Crystal & Case & Theory & Remark & Result \\
\hline
thermally activated (plasma-free) ALD of Al3Ti on Al3Ti(110) with Al termination, exposures in the order TiI4, AlCl3, H2 & doses: 10 Pa for 2 s then 100 Pa for 10 s then 100 Pa for 10 s, with 5 s purges & a mean-field microkinetic model on RPBE//rev-vdW-DF2 (worse than guessing on published processes) & this model missed its lab check; saturation is unsure, as dense layers rebuild the surface; no growth of Al3Ti; that may be false, as this functional puts deposition too far uphill & net Al growth per cycle at 100 °C -0.016 atoms/nm²; net Ti growth per cycle at 100 °C -0.0051 atoms/nm² \\
CH on Ru(10$\bar{1}$5) & 1.35 nm² of surface per periodic cell & rev-vdW-DF2 & - & average formation energy per adsorbed species at 0.7 per square nanometre, relative to CH$_{4}$ and H$_{2}$ in the gas phase 0.40 eV; average formation energy per adsorbed species at 3.0 per square nanometre, relative to CH$_{4}$ and H$_{2}$ in the gas phase 0.38 eV; average formation energy per adsorbed species at 5.9 per square nanometre, relative to CH$_{4}$ and H$_{2}$ in the gas phase 0.54 eV; average formation energy per adsorbed species at 8.9 per square nanometre, relative to CH$_{4}$ and H$_{2}$ in the gas phase 0.65 eV; average formation energy per adsorbed species at 11.8 per square nanometre, relative to CH$_{4}$ and H$_{2}$ in the gas phase 0.70 eV; average formation energy per adsorbed species at 12.6 per square nanometre, relative to CH$_{4}$ and H$_{2}$ in the gas phase 0.81 eV \\
a-Hf$_{0.5}$Zr$_{0.5}$O$_{2}$ film on a-SiO$_{2}$ & interface number 1 & HSE06 & one small model of the interface; this method missed its lab check & E$_{V}$(a-Hf$_{0.5}$Zr$_{0.5}$O$_{2}$) − E$_{V}$(a-SiO$_{2}$) 0.78 eV; ΔE$_{C}$ = E$_{C}$(a-SiO$_{2}$) − E$_{C}$(a-Hf$_{0.5}$Zr$_{0.5}$O$_{2}$) 1.38 eV \\
aminated monoclinic HfO2(001), with 3.8 bridging NH2 and 3.8 bridging OH per nm², after adsorbing 1.9 HCl per nm² & 1.05 nm² cell & r2SCAN+rVV10 & a rebuilt layer, which a real surface needn't reach; the starting surface has a lower form & E$_{v}$ of the slab relative to E$_{vac}$ -5.30 eV; LUMO level of the slab relative to vacuum -1.14 eV \\
TaSi$_{2}$(10$\bar{1}$2) slab with one Sn atom substituted at the Ta site 3.3 Å below its Si-terminated surface & - & rev-vdW-DF2 & metastable, as a structure with a displaced host atom lies lower & Sn height above the topmost atoms of the clean surface -2.71 Å; off-center displacement of Sn 0.61 Å; Sn–Si nearest-neighbour distance 2.70 Å; Sn–Ta nearest-neighbour distance 3.01 Å; QTAIM charge of Sn 0.30 e; maximum host-atom displacement 0.98 Å \\
cyclo[CH$_{2}$CH$_{2}$CH$_{2}$CHCH] adsorbate on the Ni-terminated δ-Ni$_{2}$Si(100) facet (axes b < a < c) & - & rev-vdW-DF2 & - & ZPE change on adsorption 0.01 eV; sum of net atomic Bader charges over the adsorbate -0.06 e; ΔΦ$_{ads}$ at an area of 1.05 nm² per adsorbate -0.70 eV; harmonic ν$_{max}$ of the adsorbate 3083 cm^-1 \\
gaseous GeMe(NH2)3⁺ & doublet, cation of: triamino(methyl)germane & ωB97X-D3(BJ) & - & largest N–Ge–N bond angle 110 degrees \\
amorphous In-Ga-Zn oxide (In:Ga:Zn = 10:1:1) & Ga atom (bonded to 4 O; 2.62 Å from the defect) at interstitial H (charge +1; as a hydroxyl; nearest metals Zn at 2.4 Å, In at 2.6 Å, Ga at 2.6 Å, In at 2.7 Å and In at 2.8 Å) & r2SCAN & not checked against measurements; a learned potential made the glass; without the cell's charged background, about 0.2 eV higher per unit of positive charge; with the core hole its sign may differ & Ga 1s XPS binding energy shift (initial-state approximation) referenced to the mean of all Ga sites in the defect-free film 0.05 eV; Ga 1s binding energy shift without final-state effects, relative to the same atom in the absence of the defect 0.17 eV \\